- tetragonal NpMn2Si2 (space group I4/mmm): r2SCAN meta-GGA Np-site μ_spin magnitude (incl. SOC) 3.48 μB, Mn-site μ_spin magnitude (incl. SOC) 3.30 μB
- trigonal Cm2SiAt2 (space group P-3m1): r2SCAN+rVV10 size of the spin moment μS per curium atom with spin-orbit interaction included 6.64 μB, Si-site μ_spin magnitude (incl. SOC) 0.17 μB, total spin magnetization with SOC 13.71 μB per formula unit
- monoclinic HgIn2PaBr6 (space group C2): r2SCAN+rVV10 Pa-site μ_spin magnitude (incl. SOC) 0.88 μB, total spin magnetization with SOC 0.93 μB per formula unit
- trigonal Cs3AgHg2F9 (space group P-3m1): r2SCAN meta-GGA Ag-site μ_spin magnitude (incl. SOC) 0.46 μB
- monoclinic FeNi8Pt2 (space group C2/m): r2SCAN meta-GGA Fe-site μ_spin magnitude (incl. SOC) 3.18 μB, Ni-site μ_spin magnitude (incl. SOC) 0.81 μB, Pt-site μ_spin magnitude (incl. SOC) 0.30 μB, total spin magnetization with SOC 9.61 μB per formula unit
- cubic Ni3AuO (space group Pm-3m): r2SCAN meta-GGA Ni-site μ_spin magnitude (incl. SOC) 0.72 μB
- hexagonal Mn2Ta9S6 (space group P-62m): r2SCAN meta-GGA Mn-site μ_spin magnitude (incl. SOC) 0.81 μB
- orthorhombic Tl2CuCl3F (space group Cmmm): r2SCAN meta-GGA Cu-site μ_spin magnitude (incl. SOC) 0.63 μB